Simulation summary

| Compound | Space group | Case | Functional | Result |
|---|---|---|---|---|
| orthorhombic GdBr2I | Cmcm, orthorhombic | - | DD-r²SCANH | magnetic moment per atom 1.75 Bohr magnetons per atom |
| hexagonal Au3Ag2In | P-6m2, hexagonal | - | DFT (r2SCAN) | V/N 18.3 Å³ per atom |
| trigonal ordered In0.5Al0.5P | P3m1, trigonal | under 1 GPa pressure | DFT (PBEsol) | V/N 22.5 Å³ per atom |
| tetragonal NiCu2Zn3 | P4/mmm, tetragonal | - | hybrid DFT (HSE06) | near-Fermi-level density of states (DOS, window half-width ≈ 0.2 eV) 0.275 states/eV per atom |